Calculated properties

Formula  System  Theory  Remark  CTL (0/-1) referenced to the valence band edge, cell volume changed hydrostatically by +1.5% [eV]  Thermodynamic transition level ε(0/-1) relative to the valence band maximum under +2% biaxial strain in the (001) plane [eV]
Al1 N1  defect pair of a substitutional C impurity at the N site and a substitutional Hf impurity at the Al site, lowest-energy configuration for each charge state  HSE  a charge isn't stable at this strain; not checked against measurements  5.527  5.338